Computed values

When gaseous SbF2 (name: antimony difluoride) is calculated with binary-encounter-Bethe (BEB) theory on G0W0 levels//ωB97X-D3(BJ) (remark: not checked against measurements), the electron energy at the ionization cross section maximum is 88 eV. When gaseous GeF2Cl (name: chlorodifluorogermyl radical) is calculated with binary-encounter-Bethe (BEB) theory on G0W0 levels//ωB97X-D3(BJ) (remark: not checked against measurements), the electron energy at the ionization cross section maximum is 87 eV. When gaseous AsH2(NMe2) (name: (dimethylamino)arsine) is calculated with binary-encounter-Bethe (BEB) theory on G0W0 levels//ωB97X-D3(BJ) (remark: not checked against measurements), the electron energy at the ionization cross section maximum is 68 eV. We ran binary-encounter-Bethe (BEB) theory on G0W0 levels//ωB97X-D3(BJ) on gaseous ZnH2 (name: zinc dihydride) (remark: not checked against measurements) and found that its electron energy at the ionization cross section maximum is 78 eV. When gaseous Bi(NH2) (name: amidobismuth) is calculated with binary-encounter-Bethe (BEB) theory on G0W0 levels//ωB97X-D3(BJ) (remark: not checked against measurements), the electron energy at the ionization cross section maximum is 56 eV. When gaseous SiF3(NH3) (name: amminetrifluorosilicon) is calculated with binary-encounter-Bethe (BEB) theory on G0W0 levels//ωB97X-D3(BJ) (remark: not checked against measurements), the electron energy at the ionization cross section maximum is 98 eV. When gaseous SiH(OEt) (name: ethoxohydridosilicon) is calculated with binary-encounter-Bethe (BEB) theory on G0W0 levels//ωB97X-D3(BJ) (remark: not checked against measurements), the electron energy at the ionization cross section maximum is 70 eV. We ran binary-encounter-Bethe (BEB) theory on G0W0 levels//ωB97X-D3(BJ) on gaseous GaH2F (name: fluorodihydridogallium) (remark: not checked against measurements) and found that its electron energy at the ionization cross section maximum is 97 eV.